Computed values

crystal; symmetry; method; result
Mg5Ag2In; I4/mcm; DFT-r2SCAN; "first-neighbor distance r(Mg–Ag) 2.81 Å; first-neighbor distance r(Mg–In) 3.05 Å"
orthorhombic MoNiAs; Pnma, #62; DFT-r2SCAN; "first-neighbor distance r(Ni–As) 2.31 Å; first-neighbor distance r(Mo–As) 2.55 Å"
monoclinic LiCoS4; P21/c, #14; DFT-r2SCAN; "closest S–S contact distance 2.05 Å; first-neighbor distance r(Co–S) 2.24 Å; first-neighbor distance r(Li–S) 2.49 Å"
monoclinic NaTlZnCl4; P21/m, #11; r2SCAN+rVV10; "first-neighbor distance r(Zn–Cl) 2.24 Å; first-neighbor distance r(Na–Cl) 2.76 Å; first-neighbor distance r(Tl–Cl) 3.06 Å"
rhombohedral SrPdZnGa; R3m, #160; DFT-r2SCAN; "first-neighbor distance r(Pd–Zn) 2.53 Å; first-neighbor distance r(Zn–Ga) 2.66 Å; first-neighbor distance r(Sr–Pd) 3.13 Å"
Zr2Zn16Al; R3m; DFT-r2SCAN; "closest Zn–Zn contact distance 2.46 Å; first-neighbor distance r(Zn–Al) 2.58 Å; first-neighbor distance r(Zr–Zn) 2.97 Å; first-neighbor distance r(Zr–Al) 3.00 Å"
triclinic V3Sb(PO4)6; P1, #1; DFT-r2SCAN; "first-neighbor distance r(P–O) 1.50 Å; first-neighbor distance r(V–O) 1.81 Å; first-neighbor distance r(Sb–O) 1.95 Å"
monoclinic Ca4AgAu2; Cm, #8; DFT-r2SCAN; "first-neighbor distance r(Ag–Au) 2.89 Å; closest Au–Au contact distance 2.95 Å; first-neighbor distance r(Ca–Au) 3.02 Å; first-neighbor distance r(Ca–Ag) 3.10 Å"
La2Ni16Al; R3m; DFT-r2SCAN; "first-neighbor distance r(Ni–Al) 2.30 Å; closest Ni–Ni contact distance 2.37 Å; first-neighbor distance r(La–Ni) 2.93 Å"
orthorhombic Ti3Pd2Zn3; Immm, #71; DFT-r2SCAN; "first-neighbor distance r(Pd–Zn) 2.69 Å; first-neighbor distance r(Ti–Pd) 2.70 Å; first-neighbor distance r(Ti–Zn) 2.76 Å"
Sc6MgZn5; Immm; DFT-r2SCAN; "first-neighbor distance r(Sc–Zn) 2.86 Å; first-neighbor distance r(Sc–Mg) 2.97 Å"
CsB5O8; P21/c; DFT-r2SCAN; "first-neighbor distance r(B–O) 1.35 Å; first-neighbor distance r(Cs–O) 3.05 Å"
hexagonal K5V3Br12; P-62m, #189; r2SCAN+U+rVV10; "first-neighbor distance r(V–Br) 2.60 Å; first-neighbor distance r(K–Br) 3.20 Å"
orthorhombic Er2Co2Al; Immm, #71; DFT-r2SCAN; "closest Co–Co contact distance 2.27 Å; first-neighbor distance r(Co–Al) 2.54 Å; first-neighbor distance r(Er–Co) 2.88 Å"
hexagonal La3NiAl3Sn2; P-62m, #189; DFT-r2SCAN; "closest Al–Al contact distance 2.75 Å; first-neighbor distance r(Ni–Al) 2.76 Å; first-neighbor distance r(La–Ni) 2.89 Å; first-neighbor distance r(Al–Sn) 3.08 Å"
Mg3Cu4Ga4; Immm; DFT-r2SCAN; "first-neighbor distance r(Cu–Ga) 2.38 Å; first-neighbor distance r(Mg–Cu) 2.77 Å"